{"formula": "pre-reactive complex for the protonolysis reaction Ga(C₂H₅)F₂ + HF → GaF₃ + C₂H₆ in the gas phase", "case": "singlet", "xc": "ωB97M-V//ωB97X-D3(BJ)", "remark": "not checked against measurements", "enthalpy relative to the separated reactants at 298 K [kJ/mol]": -47.8}
{"formula": "Al substituting for Ru at the Σ5 (310)[001] symmetric tilt grain boundary in CsCl-type RuAl", "case": "substituting on the most open Ru site, one antisite atom per 0.84 nm²", "xc": "r2SCAN", "remark": "not checked against measurements", "impurity segregation energy with respect to a substitutional lattice site in bulk RuAl (negative if bound) [eV]": -0.97}
{"formula": "amorphous Ga2O3", "case": "one triplet O2 molecule, at one cell's lowest site, centred 0.79 Å from the nearest atom of the undisturbed glass, closest contact O to O 2.45 Å", "xc": "r2SCAN+rVV10", "remark": "not checked against measurements; a learned potential made the glass; bonds of the glass change; the search can miss sites where the gas takes an electron or reacts", "insertion energy (from the gas phase, negative when bound) [eV]": 0.57, "ΔZPE of dissolution [eV]": 0.05}
{"formula": "IrSi", "sg": "No. 62", "case": "isolated [010] wire in vacuum, 1.33 nm in diameter,, 32 atoms per repeat, as Ir16Si16", "xc": "r2SCAN", "broken-bond fraction of the ideal bulk-truncated structure (bulk bonds ≤ 2.89 Å) [%]": 17, "fraction of undercoordinated atoms in the ideal bulk-cut structure [%]": 56}
{"formula": "CoSi", "sg": "No. 198", "case": "self-supporting film (orientation (111), thickness 0.76 nm), 12 atomic layers, unlike faces with the top one Co-terminated and cut 0.71 Å above the next Si layer, with 3 F atoms/nm² adsorbed in an ordered layer on the top face", "xc": "r2SCAN", "remark": "magnetic here, unlike the bulk, perhaps spuriously; functionals differ widely on its moments", "N(EF) per atom of the conductor [states/(eV atom)]": 0.265}
{"formula": "missing oxygen atom in a low-density amorphous InGaZnO₄ network of 5.24 g/cm³", "case": "168-atom sample no. 6", "xc": "r2SCAN + transition-state theory", "remark": "a learned potential made the glass; not checked against measurements; corrected for the glass's own relaxation", "log10(D [cm²/s]) (q = +2, T = 100 °C)": -23.7}
{"formula": "PH₃ adsorbed on Al/Cu-terminated η2-CuAl(001) (axes b < c < a)", "xc": "rev-vdW-DF2", "nearest surface Al distance from adsorbate P [angstrom]": 2.49, "adsorbate P–H bond length [angstrom]": 1.42}
{"formula": "oxidative addition of H₂O to Rh(C₂H₄)₂(acac) in the gas phase, giving RhH(C₂H₄)₂(acac)(OH)", "case": "acac: acetylacetonate", "xc": "ωB97X-D3(BJ)", "ΔZPVE from reactants to products [kJ/mol]": 1.5}
{"formula": "MoN", "sg": "No. 62", "case": "Re_Mo, rich limits set by the pure elements or spontaneous vacancies, ignoring other compounds", "xc": "optB86b-vdW on r2SCAN geometries", "remark": "not checked against measurements; the perfect host can distort, which makes this less sure", "Re impurity formation energy in the Mo-rich limit, referenced to bulk Re [eV]": 1.37, "Re impurity formation energy in the N-rich limit, referenced to bulk Re [eV]": 0.29}
{"formula": "gaseous AlCl3(thf)", "case": "name: trichloro(tetrahydrofuran)aluminium", "xc": "G0W0@ωB97X-D3(BJ)//ωB97X-D3(BJ)", "binding energy of occupied level 1 counted down from the HOMO, degenerate levels counted once [eV]": 11.0}
{"formula": "NbN", "sg": "P-6m2", "case": "Bi migration by the vacancy mechanism, on N's site, paired with a vacancy of N", "xc": "RPBE on r2SCAN geometries", "remark": "not checked against measurements", "impurity–vacancy binding energy (positive if attractive) [eV]": 0.54}
{"formula": "S at the Σ13 (31-40)[0001] symmetric tilt grain boundary in hcp Ru", "case": "one solute atom per 0.83 nm²", "xc": "RPBE", "remark": "the same calculation in r2SCAN missed its lab check", "impurity segregation energy from substitutional solution in bulk ruthenium, energetically most favourable site (negative if bound) [eV]": -2.18}